crystal, symmetry, system, functional, volume per atom [Å³/atom]
Ti2Ru7, Fmmm, +0.5% uniaxial strain along [001], HSE12s, 14